Computed values

- layered LiRhO2 in No. 166: PBEsol (remark: without LO-TO splitting) ω_max(Γ) 506 cm⁻¹
- orthorhombic YBi3O4Se2 in No. 38, +0.5% biaxial strain in the (001) plane: r²SCAN (remark: without LO-TO splitting) ω_max(Γ) 517 cm⁻¹
- SrMg4Sc in F-43m, +2.4% uniaxial strain along [110], other dimensions held: PET-OMat-S (machine-learned potential) (remark: without LO-TO splitting) ω_max(Γ) 298 cm⁻¹
- tetragonal Ba2ZrTiN4 in No. 99, +2.4% biaxial strain in the (001) plane: HSE06 (remark: without LO-TO splitting) ω_max(Γ) 824 cm⁻¹
- Mg2ZnC3N6 in C2/m, at 16 GPa: N12 (remark: without LO-TO splitting) ω_max(Γ) 2298 cm⁻¹
- MoRu3Al2 in P4/mmm, on the lattice of MoRu3Si2: HSE12s (remark: without LO-TO splitting) ω_max(Γ) 371 cm⁻¹
- tetragonal SrCaSb in No. 139, at 4 GPa: vdW-DF-C09 (remark: without LO-TO splitting) ω_max(Γ) 235 cm⁻¹
- monoclinic Sr3La3AlGa2Si3 in No. 5: r²SCAN (remark: without LO-TO splitting) ω_max(Γ) 325 cm⁻¹